Computed values

r2SCAN gives Cu solute at the Ru(0001)∥bcc-Ta(110) CSL interface (solute coverage 1 atom per 0.76 nm², 6:5 coincidence cell, 19.5° rotation, Ta strained 0.2% and -1.8%) (remark: not checked against measurements; an idealized interface, with no sites tried inside the Ta) a ΔE<sub>seg</sub> for the most stable segregation site, bulk Ru substitutional reference (negative = attractive) of -0.51 eV.